crystal, symmetry, system, functional, calculated largest eigenvalue gap in the neighborhood of the Fermi level [eV], calculated E_LUMO − E_HOMO [eV]
Ag3NO3Se, R3c, "Sn substituting for Ag, 1 in 12", r²SCAN+rVV10, 1.165, 0.000